Simulation summary

We ran MVS on C substituting for O (site 3 of 3) in CaV2O6 (space group C2/m) (1 in 18) (remark: doubtful: differences from other cells or methods may come from unequal k-meshes, smearings or other settings) and found that its largest spin moment on one atom is 0.727 μB. We ran HISS on the (010) facet of Cs₄RuO₄ (cesium ruthenium oxide) (space group C2/m, No. 12) (9.9 Å film) and found that its largest spin moment on one atom is 1.208 μB. We ran PBEsol on the (110) facet of intermetallic Ir₄CoAl₅ (space group P4/mmm, No. 123) (8.4 Å film) (remark: doubtful) and found that its largest spin moment on one atom is 0.186 μB. We ran r2SCAN+rVV10 on orthorhombic perovskite VScO₃ and found that its largest spin moment on one atom is 1.589 μB. We ran HSE06 on the (001) facet of FeNiSe₄ (iron nickel selenide) (space group P2₁/c, No. 14) (11.5 Å film) and found that its largest spin moment on one atom is 2.057 μB. When a neutral V_Si center in low quartz (silica) (27-atom cell) is calculated with PBEsol (remark: doubtful), the largest spin moment on one atom is 0.828 μB. When Nb2WReSe8 (space group Pmm2) is calculated with r2SCAN+rVV10, the largest spin moment on one atom is 0.460 μB. When ZnIn₂MnO₆ (zinc indium manganese oxide) (space group R3, No. 146) is calculated with r2SCAN, the largest spin moment on one atom is 2.675 μB. When MoBr4 (space group C2/m) is calculated with optB86b-vdW, the largest spin moment on one atom is 0.626 μB. When Ni2PtF8 (space group C2/m) is calculated with HISS (remark: not the ground state), the largest spin moment on one atom is 1.818 μB. We ran LDA+U on a sheet of CrGe2F6 (space group P-1) (1 layer) and found that its largest spin moment on one atom is 3.118 μB. When Cs₂FeF₄ (cesium iron fluoride) (space group I4/mmm, No. 139) is calculated with PBEsol, the largest spin moment on one atom is 3.443 μB. When the (110) facet of CrGeO₄ (space group I4₁md, No. 109) (8.8 Å film) is calculated with HSE06, the largest spin moment on one atom is 1.935 μB. We ran r2SCAN+rVV10 on a 2D slab of Co₂TeO₃Cl₂ (space group P2₁/m, No. 11) (1 layer) and found that its largest spin moment on one atom is 2.593 μB. We ran PBEsol on RuK₂F₂Cl₄ (space group C2/m, No. 12) and found that its largest spin moment on one atom is 1.198 μB. We ran HISS on rutile MoO2 (space group P42/mnm) and found that its largest spin moment on one atom is 1.369 μB. We ran r2SCAN on a Cd_In center in Sr₃InCrO₆ (strontium indium chromium oxide) (space group R3̄c, No. 167) (1 in 4) (remark: not the ground state; doubtful: the run may have ended in a false, metastable or unconverged electronic or spin state) and found that its largest spin moment on one atom is 2.460 μB. When the (110) facet of NiMoO₄ (nickel molybdate) (space group Cmcm, No. 63) (9.4 Å film) is calculated with HSE06, the largest spin moment on one atom is 1.755 μB. We ran LDA on MnSe (manganese selenide) (space group I4̄m2, No. 119) and found that its largest spin moment on one atom is 4.403 μB. We ran HSE06 on NiVO₄ (nickel vanadium oxide) (space group C2/c, No. 15) and found that its largest spin moment on one atom is 0.938 μB. We ran HSE06 on a 2D slab of CrSeI (space group Pmmn, No. 59) (3 layers) and found that its largest spin moment on one atom is 3.138 μB. When BaReF₆ (barium rhenium fluoride) (space group R3̄m, No. 166) is calculated with r2SCAN, the largest spin moment on one atom is 1.768 μB. When the (001) facet of Cr₄AlTe₈ (chromium aluminum telluride) (space group F4̄3m, No. 216) (11.1 Å film) is calculated with HISS, the largest spin moment on one atom is 3.539 μB. We ran PBEsol on the (112̄0) facet of hexagonal gadolinium oxide (5.6 Å film) and found that its largest spin moment on one atom is 6.849 μB. We ran r2SCAN+rVV10 on a Bi_Mo center in epsilon-molybdenum trioxide (12.5% Bi) (remark: doubtful: differences from other cells or methods may come from unequal k-meshes, smearings or other settings) and found that its largest spin moment on one atom is 0.881 μB. We ran HLE16 on the (110) facet of In₂MnZr₂Se₆ (indium manganese zirconium selenide) (space group C2/m, No. 12) (10.9 Å film) and found that its largest spin moment on one atom is 4.570 μB. When a sheet of Mn2NiO8 is calculated with PBEsol+U, the largest spin moment on one atom is 1.567 μB. We ran LDA+U on fluorite plutonium dioxide and found that its largest spin moment on one atom is 4.324 μB. We ran LDA on a 2D slab of VTe₄ (vanadium telluride) (remark: doubtful: the moment doesn't fit the electron count, so bands are partly filled on this k-mesh) and found that its largest spin moment on one atom is 1.747 μB. We ran TM on pyrochlore Mn₂Sc₂O₇ and found that its largest spin moment on one atom is 2.774 μB. We ran PBEsol on the (110) facet of intermetallic Fe₄PtNi (space group Pmmm, No. 47) (4.2 Å film) and found that its largest spin moment on one atom is 2.901 μB. When Zn2VO4 (space group Imma) is calculated with r2SCAN, the largest spin moment on one atom is 0.876 μB.